DFT-PBEsol run on Al6P3As2Sb [Cm], neutral Sb-on-Al antisite (site 2 of 6), 72-atom cell, chemical potentials of the pure elements finished: energy of formation = 2.44 eV
SCAN run on calcium thorium iodide (CaThI6) [R-3], neutral Ca self-interstitial, 32-atom cell, chemical potentials of the pure elements (remark: doubtful: it includes the strain energy of another functional's geometry) finished: energy of formation = -0.48 eV
r2SCAN+SOC run on lead osmium oxide (PbOsO3) [I41/amd], neutral Os vacancy, 40-atom cell, chemical potentials of the pure elements (remark: doubtful: it includes the strain energy of another functional's geometry) finished: energy of formation = 2.78 eV
hybrid DFT (HSE06) run on Cd4Hg2S3Te3 [P1], neutral Te-on-Cd antisite (site 2 of 4), 24-atom cell, chemical potentials of the pure elements (remark: doubtful: it includes the strain energy of another functional's geometry) finished: energy of formation = 2.89 eV
DFT-PBEsol run on ordered PbS0.25Se0.25Te0.5 [R-3m], neutral Pb vacancy (next to 3 Se and 3 Te), 32-atom cell, chemical potentials of the pure elements finished: energy of formation = 2.13 eV
DFT-PBEsol run on Sr2MgRhO6 [I4/m], neutral Sr vacancy, 30-atom cell, from the pure elements (remark: not the ground state; doubtful) finished: energy of formation = 8.59 eV
DFT (r2SCAN) run on Hf2SiAsTe2, neutral Si vacancy in a sheet, 54-atom cell, chemical potentials of the pure elements finished: energy of formation = 0.77 eV
rVV10 run on tantalum chromium sulfide (Ta2CrS6) [C2/m], neutral Ta vacancy, 36-atom cell, chemical potentials of the pure elements finished: energy of formation = 3.91 eV
hybrid DFT (HSE06) run on potassium molybdenum arsenide (K2Mo3As3) [P-6m2], neutral Mo self-interstitial, 32-atom cell, chemical potentials of the pure elements (remark: doubtful: it includes the strain energy of another functional's geometry) finished: energy of formation = 2.42 eV
hybrid DFT (HSE06) run on ordered Cd0.75Hg0.25Se [Pm], neutral Hg vacancy, 32-atom cell, chemical potentials of the pure elements (remark: doubtful: it includes the strain energy of another functional's geometry) finished: energy of formation = 3.43 eV
DFT-PBEsol run on zirconium tantalum carbide (Zr2TaC2) [C2/c], neutral Zr self-interstitial, 30-atom cell, chemical potentials of the pure elements finished: energy of formation = 4.36 eV
DFT-PBEsol run on strontium ruthenium cobalt silicide (Sr2RuCoSi2) [P-4m2], neutral Si-on-Co antisite, 24-atom cell, chemical potentials of the pure elements finished: energy of formation = 1.07 eV
vdW-DF2 run on Ti3InN2 [P63/mmc], neutral In-on-Ti antisite (6-fold site), 48-atom cell, from the pure elements (remark: doubtful: it includes the strain energy of another functional's geometry) finished: energy of formation = 7.43 eV
PET-OMAD-S (machine-learned potential) run on Ta3Ru4Cu [Pmmm], neutral Ta vacancy (14-fold site), 32-atom cell, from the pure elements finished: energy of formation = 2.35 eV
hybrid DFT (HSE06) run on Ge5Si2C [Cmm2], neutral Ge-on-C antisite, 32-atom cell, from the pure elements (remark: doubtful: it includes the strain energy of another functional's geometry) finished: energy of formation = -2.28 eV
DFT (r2SCAN) run on WAl5 [P-1], neutral W-on-Al antisite (next to 9 Al and 3 W), 36-atom cell, W-rich finished: energy of formation = 0.53 eV
DFT (LDA) run on LaAg3Sb2 [P-3m1], neutral La interstitial, 36-atom cell, from the pure elements (remark: doubtful: it includes the strain energy of another functional's geometry) finished: energy of formation = 2.03 eV
BLYP run on Sr-Pd-Au compound SrPd2Au4 [I4/mmm], neutral Sr vacancy, 28-atom cell, chemical potentials of the pure elements (remark: doubtful: it includes the strain energy of another functional's geometry) finished: energy of formation = 3.12 eV
SevenNet-0 (machine-learned potential) run on Ti2PBi [P63/mmc], neutral P-on-Bi antisite, 32-atom cell, from the pure elements finished: energy of formation = -1.42 eV
DFT (r2SCAN) run on Ta-W-Mo compound TaWMo2 [P4/mmm], neutral Mo vacancy, 32-atom cell, chemical potentials of the pure elements finished: energy of formation = 3.98 eV
DFT (r2SCAN) run on lanthanum yttrium lutetium oxide (La2YLuO6) [R3], neutral Lu self-interstitial, 30-atom cell, chemical potentials of the pure elements (remark: doubtful: the cell, or its vacuum, may be too small for this result) finished: energy of formation = 3.49 eV
DFT (r2SCAN) run on zirconium nickel indium selenide (ZrNiInSe3) [Cmcm], neutral Ni-on-Zr antisite, 36-atom cell, chemical potentials of the pure elements finished: energy of formation = 4.63 eV
DFT (LDA) run on Ti6C5O [C2/m], neutral Ti vacancy (site 2 of 2), 36-atom cell, chemical potentials of the pure elements (remark: doubtful: it includes the strain energy of another functional's geometry) finished: energy of formation = 7.40 eV
DFT (r2SCAN) run on hafnium tantalum niobium carbide (HfTa2Nb2C5) [R-3m], neutral Hf vacancy, 40-atom cell, chemical potentials of the pure elements finished: energy of formation = 6.66 eV
hybrid DFT (HSE06) run on ordered Mg0.5Zn0.5In2O4 [R3m], neutral O self-interstitial, 28-atom cell, chemical potentials of the pure elements finished: energy of formation = 1.84 eV
DFT (r2SCAN) run on CaH2O2 [P-3m1], neutral O vacancy, 45-atom cell, chemical potentials of the pure elements (remark: doubtful: it includes the strain energy of another functional's geometry) finished: energy of formation = 4.24 eV
hybrid DFT (HSE06) run on Cu2GeSeTe2 [Cmc21], neutral Te vacancy, 36-atom cell, from the pure elements (remark: doubtful: it includes the strain energy of another functional's geometry) finished: energy of formation = 1.09 eV
DFT (r2SCAN) run on ordered Cd0.8Zn0.2S0.2Se0.8 [R3m], neutral S self-interstitial, 30-atom cell, chemical potentials of the pure elements finished: energy of formation = 1.46 eV
DFT (r2SCAN) run on NbFe4Pd [F-43m], neutral Fe-on-Pd antisite, 24-atom cell, from the pure elements finished: energy of formation = 0.47 eV
PET-MAD-S 1.6 (machine-learned potential) run on ordered Ga0.375Al0.625P0.125As0.875 [Pm], neutral Al vacancy (site 2 of 5), 32-atom cell, chemical potentials of the pure elements finished: energy of formation = 4.60 eV
MACE-MPA-0 (machine-learned potential) run on NbFeCo4 [F-43m], neutral Nb vacancy, 24-atom cell, from the pure elements finished: energy of formation = 3.93 eV
PET-OMat-S (machine-learned potential) run on MgHfPd2 [P63/mmc], neutral Pd-on-Mg antisite, 32-atom cell, from the pure elements finished: energy of formation = 0.20 eV